DFT results

[HSE06 on r2SCAN geometries] β-Ga2O3 (C2/m) with Mn on 4.17% of the Ga sites (1.6×10²¹ cm⁻³), periodic array of neutral dopants, site beside 6 O, at the undoped r2SCAN lattice, site symmetry m, no spin-orbit coupling (remark: not checked against measurements; another form is close in energy, and other methods may prefer it): mean energy of the third-lowest minority-spin Mn d level in the conduction band (above the valence band edge) = 7.29 eV, bottom of the third-lowest minority-spin Mn d level in the conduction band (above the valence band edge) = 7.04 eV, top of the third-lowest minority-spin Mn d level in the conduction band (above the valence band edge) = 7.40 eV, filling of the third-lowest minority-spin Mn d level in the conduction band = 0.0 %, share on Mn of the third-lowest minority-spin Mn d level in the conduction band = 66 %